Q: What does DFT-r2SCAN give for MgNi2H3 (space group Cmce)?
A: The average energy required to remove all H₂ is 0.47 eV per molecule and the theoretical gravimetric H₂ release capacity is 2.09 %.

Q: What does DFT-r2SCAN give for LiAlH4 (space group P2/c)?
A: The average energy required to remove all H₂ is 0.49 eV per molecule and the theoretical gravimetric H₂ release capacity is 10.62 %.

Task: estimate the DFT-r2SCAN result for trigonal NaFeAlH₆ (space group P312, no. 149).
Answer: average energy required to remove all H₂ 0.45 eV per molecule and theoretical gravimetric H₂ release capacity 5.41 %

Task: estimate the DFT-r2SCAN result for hexagonal Cs₂MnH₉ (space group P6₃/mmc, no. 194).
Answer: average energy required to remove all H₂ 0.44 eV per molecule and theoretical gravimetric H₂ release capacity 2.75 %